First-principles data

Compound & Space group & Functional & Result \\
\hline
Y$_{6}$C$_{2}$O$_{3}$N & C2/m, monoclinic & r2SCAN & states at the Fermi level 0.14 per eV per atom \\
Ca2EuIrO6 & R-3 & r2SCAN & energy of formation -2.4 eV per atom \\
Sc5CoRh4 & P4/mmm & r2SCAN & states at the Fermi level per eV per atom of its element (Sc 3d) 0.22; states at the Fermi level per eV per atom of its element (Co 3d) 0.14; states at the Fermi level per eV per atom of its element (Rh 4d) 0.17 \\
BaAg2In6 & P4/mmm & r2SCAN & volume 27 Å³ per atom \\
Pd5CuBi2 & Pmma & r2SCAN & interband ε2 (0.5 eV) 87; interband ε2 (0.75 eV) 50; interband ε2 (1 eV) 47; interband ε2 (1.25 eV) 33; interband ε2 (1.5 eV) 28; interband ε2 (2 eV) 20 \\
CuAgAl$_{2}$ & Cmcm, orthorhombic & r2SCAN & elastic constant (C11) 152 GPa; elastic constant (C12) 74.3 GPa; elastic constant (C13) 112 GPa; elastic constant (C22) 116 GPa; elastic constant (C23) 93.3 GPa; elastic constant (C33) 157 GPa \\
ordered La$_{4}$Ge$_{2.5}$Si$_{0.5}$ & I-4, tetragonal & r2SCAN & mean Bader charge (La) 1.40 e; mean Bader charge (Ge) -1.86 e; mean Bader charge (Si) -1.89 e \\
EuBi2O6 & P-31m & r2SCAN & sizes of spin moments (with spin-orbit coupling, Eu) 6.29 μB \\